* TiPtS2Se2 [P-3m1, no. 164], (0001) in-plane biaxial strain of +2%: rev-vdW-DF2 energy difference ΔE with respect to the unstrained lattice 7.018 meV atom⁻¹, average in-plane stress (σxx + σyy)/2 (tensile > 0) 2.787 GPa
* Sc2HfO5 [Cmc21, no. 36]: GGA-PBEsol average volume per atom 13 Å^3/atom